Calculated properties

monoclinic C₁₀H₆O₆ in #15 (under an applied pressure of 1.5 GPa) was studied in rVV10 (remark: doubtful), where its hole mass (harmonic mean over directions) equals 2.438 m_e.

monoclinic AgNiI₄ in #5 (strained +3% in shear between [010] and [100]) was studied in PBEsol+DMFT, where its largest lasting moment of a d shell in the paramagnet equals 0.458 μB, its largest instantaneous moment of a d shell equals 1.052 μB and its mass enhancement of the quasiparticles equals 1.400.

Within r²SCAN+D3(BJ), monoclinic VReNbS₆ in #8 is found to have a density of states within about 0.2 eV of the Fermi level of 0.439 states/eV per atom.

Within MS0, rhombohedral Rh₄BiP₃S₄ in #146 (P1 ordered phase, 50% dissimilar pairs) (remark: doubtful: it includes the strain energy of another functional's geometry) is found to have an energy relative to the R3 order of 0.046 meV/atom.

trigonal Hf₄SnSe₈Te₂ in #156 was studied in rev-vdW-DF2, where its volume equals 26.2 Å³ per atom.

triclinic C₁₄H₂₂CuN₄ in #2 (under an applied pressure of 1 GPa) was studied in r²SCAN+D3(BJ) (remark: doubtful), where its hole mass (harmonic mean over directions) equals 6.136 m_e.

Within rev-vdW-DF2, LaIn2BiTe4 in P2/m (remark: doubtful: it includes the strain energy of another functional's geometry) is found to have a formation energy of -0.64 eV per atom.

Within HSE, monoclinic Sr₄SiGe₃ in #8 is found to have a volume of 28.5 Å³ per atom.

Within LDA, CeIrAl4Sn2 in P4/mmm (remark: doubtful: the average over energy may be far from the value at the Fermi level itself, and can even change the other way) is found to have a density of states within about 0.2 eV of the Fermi level of 1.516 states/eV per atom.

NiAg2CuO4 in P2/m (-0.5% biaxial strain in the (001) plane) was studied in r²SCAN, where its longest distance from Ag to its first shell of neighbours equals 2.087 Å and its strain normal to the (001) plane equals 0.240 %.

rhombohedral BaLa₂SnO₆ in #148 was studied in GGA-PBEsol, where its elastic constant C13 equals 37.23 GPa, its elastic constant C33 equals 125.7 GPa, its elastic constant C44 equals 30.91 GPa, its Poisson's ratio (Hill average) equals 0.307, its longitudinal speed of sound in a polycrystal equals 4.766 km/s and its transverse speed of sound in a polycrystal equals 2.515 km/s.

Within GGA-PBEsol, NiAs-type BaO (under biaxial strain of -1% in the (10-10) plane) is found to have a volume of 20.0 Å³ per atom.

Within r²SCAN, rhombohedral PbCdSTe in #160 (under biaxial strain of -3% in the (0001) plane) is found to have a volume of 26.4 Å³ per atom.

tetragonal HfRu₆Sn in #123 was studied in HSE, where its calculated band gap equals 0.00 eV.

Within GGA-PBEsol, tetragonal Al₄Ni₃Ag in #115 (uniaxially strained by +1.6% along [001]) is found to have a volume of 13.3 Å³ per atom.

Within GW (G0W0@r²SCAN), rock-salt TlCl (under biaxial strain of +1% in the (110) plane) is found to have a calculated smallest direct gap of 3.779 eV. In experiments on unstrained TlCl (CsCl structure, Pm-3m), the smallest direct gap is 3.41 eV (4.2 K, X6+ to X6-).